Compound	Case	Theory	Remark	Lower limit of log10 of the uptake rate on Mo(110) over that on methylated SiO2 (250 °C)	Lower limit of log10 of the uptake rate on Mo(110) over that on methylated SiO2 (400 °C)	Lower limit of log10 of the uptake rate on Mo(110) over that on methylated SiO2 (550 °C)	Upper limit of log10 of the uptake rate on Mo(110) over that on methylated SiO2 (250 °C)	Upper limit of log10 of the uptake rate on Mo(110) over that on methylated SiO2 (400 °C)	Upper limit of log10 of the uptake rate on Mo(110) over that on methylated SiO2 (550 °C)
bare Mo(110) versus amorphous SiO2 with 4.1 Si-CH3 per nm²	initial uptake of MoCl5 after the inhibitor (dimethylamino)trimethylsilane (100 Pa; a layer with a one-molecule gap in each cell wherever it stays), precursor at 10 Pa	transition-state theory on optB88-vdW//r2SCAN+rVV10 (no better than guessing on published processes)	r2SCAN+rVV10 missed its lab check on sticking probabilities; first steps on ideal surfaces, not a film's selectivity; one patch of a glass that a learned potential made; the limits are for a further step that takes 1 s or no time; the slab may have a lower form; this approach missed its lab check on selectivity; uptake on Mo(110) may be too high	17.0	14.4	12.6	20.6	17.2	15.0